## a-HfO2 between two TiN(001) contacts, Ti atom (bonded to 4 N at 1.98 to 2.13 Å; 3.5 Å from the defect's centre; in the electrode's outer plane) at Al on N's site (2.6 Å into the amorphous HfO2 from the electrode's outer plane) in a stack
r²SCAN ΔSCF results
remark: atoms' shifts narrowly missed their lab check; one small model of the interface; the stack has a lower, rebuilt form; includes a wider rearrangement of the stack; atoms move off their sites
Ti 2p chemical shift relative to the same atom in the absence of the defect: -0.70 eV

## tetragonal SrTiO3 in I4/mcm, Zn on Ti's site, charge -2, atom: Ti with 6 O at 1.83 to 2.03 Å, 3.9 Å from the defect
PBEsol ΔSCF on r²SCAN geometries results
remark: such values missed their lab check, which had only other elements
EB(Ti 2p) − EB(Ti 2p, perfect crystal): -0.18 eV

## rutile (TiO2), Mg_{Ti}, charge -2, atom: Ti with 6 O at 1.88 to 2.00 Å, 2.9 Å from the defect
r²SCAN ΔSCF results
remark: such values missed their lab check, which had only other elements
EB(Ti 2p) − EB(Ti 2p, perfect crystal): -0.16 eV
Ti 2p initial-state CLS vs. defect-free bulk: -0.21 eV
final-state relaxation contribution to the Ti 2p BE shift from the perfect-lattice value: 0.05 eV

## a-ZrO2 between two TiN(001) contacts (5.2 extra O/nm²), Ti atom (bonded to 2 O at 1.86 to 2.00 Å and 5 N at 2.10 to 2.42 Å; bonded to the added O; in the electrode's outer plane) at interstitial O (1.9 Å into the amorphous ZrO2 from the electrode's outer plane) in a stack
LAK ΔSCF on r²SCAN geometries results
remark: atoms' shifts narrowly missed their lab check; one small model of the interface; includes a wider rearrangement of the stack
Ti 2p chemical shift relative to the same atom in the absence of the defect: 0.30 eV

## beta-Si3N4 in P63/m, Ti on Si's site next to a vacancy of N, charge -1, on the N site with 3 Si at 1.73 Å, atom: Ti with 3 N at 1.96 to 2.08 Å and 1 Si at 2.51 Å, part of the defect
HSE06 ΔSCF on r²SCAN geometries results
remark: such values missed their lab check, which had only other elements
Ti 2p XPS chemical shift vs. Ti on the Si site (q = 0): -2.23 eV

## amorphous HfO2 and amorphous SiO2 between TiN(001) electrodes with 1.7 more O per nm², Ti atom (bonded to 5 N at 2.08 to 2.15 Å and 1 O at 2.14 Å; bonded to the added O; 2.1 Å into the electrode from the electrode's outer plane against the amorphous SiO2) at O on N's site (4.2 Å into the electrode from the electrode's outer plane against the amorphous HfO2) in a stack
LAK ΔSCF on r²SCAN geometries results
remark: atoms' shifts narrowly missed their lab check; one small model of the interface
Ti 2p chemical shift relative to the same atom in the absence of the defect: -0.02 eV